cubic ZrP$_2$O$_7$ (space group No. 205) | r2SCAN | band gap pressure coefficient: 55.2 meV/GPa | theoretical derivative of the band gap with respect to ln V: -7.63 eV | theoretical derivative of the smallest direct gap with respect to ln V: -7.45 eV | inverse volume compressibility: 138 GPa; vs observed: bulk modulus 60 GPa (ceramic, about 96% dense, pressureless sintered)
cubic MgO (space group No. 221) | r2SCAN | conduction-band effective mass: 0.32 m0
monoclinic Ba$_2$Ga(OH)$_7$ (space group No. 15) | r²SCAN shifted to the HSE06 gap | direct absorption onset at α = 1 μm⁻¹: 5.98 eV | theoretical absorption onset energy minus bandgap: 0.13 eV | direct absorption onset at α = 10 μm⁻¹: 6.86 eV | 589 nm absorption coefficient due to k-conserving transitions: 0.00 per μm | ideal solar cell efficiency η (thickness L = 0.5 μm, direct absorption): 0.0 %
AgNiTe (space group F-43m) | r2SCAN | interband part of Im ε(ω) at a photon energy of 3 eV: 11 | interband part of Im ε(ω) at a photon energy of 5 eV: 15
Na2SrP4O12 (space group P4/nbm) | r2SCAN | elastic stiffness C11: 119 GPa | elastic stiffness C12: 42.7 GPa | elastic stiffness C13: 37.5 GPa | elastic stiffness C33: 92.0 GPa | elastic stiffness C44: 38.4 GPa | elastic stiffness C66: 50.3 GPa
Ra3 Se7 U1 (space group Imm2) | r²SCAN+rVV10 | electron density-of-states effective mass: 1.8 m0 | effective density of states for electrons at T = 300 K: 6e+19 cm^-3 | energy offset of the next same-spin conduction band: 0.01 eV | effective mass of holes: 4.0 m0 | valence band DOS mass: 4.7 m0 | valence band effective density of states N$_v$ at 300 K: 2.5e+20 cm^-3
La3Ni2Cu2Ge2Si2 (space group Immm) | r2SCAN | E$_f$: -0.70 eV per atom
PdZn5 (space group Cmmm) | r2SCAN | g(E$_F$): 0.24 per eV per atom